Rb2AgRhCl6 in Fm-3m, no. 225, (110) surface, 14.0 Å film / PET-OMat-S (machine-learned potential) / surface energy per unit area: 0.20 J m⁻²
SrNi3Ge2 in P6_3/mmc, no. 194, (10-10) surface, 6.9 Å film / SevenNet-0 (machine-learned potential) / surface energy per unit area: 1.29 J m⁻²
La3Ta2N6 in I4/mmm, no. 139, (101) surface, 11.9 Å film / optB88-vdW (remark: doubtful: it includes the strain energy of another functional's geometry) / surface energy per unit area: 1.50 J m⁻²
Ti2MoFe in P4/mmm, (110) surface, 6.4 Å film / optPBE-vdW (remark: doubtful: it includes the strain energy of another functional's geometry) / surface energy per unit area: 2.43 J m⁻²
Cs2OsO2Cl4 in I4/mmm, (100) surface, 10.8 Å film / r2SCAN meta-GGA / surface energy per unit area: 0.12 J m⁻²
TiVMo2N4 in P-6m2, (11-20) surface, 5.6 Å film / HSE06 hybrid DFT (remark: doubtful: it includes the strain energy of another functional's geometry) / surface energy per unit area: 2.68 J m⁻²
CaCu4P2 in P4_2/mnm, no. 136, (001) surface, 3.7 Å film / DFT (PBEsol) / surface energy per unit area: 1.21 J m⁻²
In4P3As in R3m, (11-20) surface, 6.3 Å film / r2SCAN meta-GGA / surface energy per unit area: 0.72 J m⁻²
RuAl12 in Im-3, no. 204, (001) surface, 11.2 Å film / r²SCAN+rVV10 / surface energy per unit area: 1.36 J m⁻²
ZrAg2In in P4mm, no. 99, (110) surface, 4.5 Å film / HSE06 hybrid DFT (remark: doubtful: it includes the strain energy of another functional's geometry) / surface energy per unit area: 1.08 J m⁻²
Sc4Rh2AuCu in R-3m, no. 166, (10-10) surface, 5.3 Å film / SOGGA (remark: doubtful: it includes the strain energy of another functional's geometry) / surface energy per unit area: 1.67 J m⁻²
TaCo2Ga in Fm-3m, (110) surface, 8.3 Å film / r2SCAN meta-GGA (remark: doubtful: it includes the strain energy of another functional's geometry) / surface energy per unit area: 2.59 J m⁻²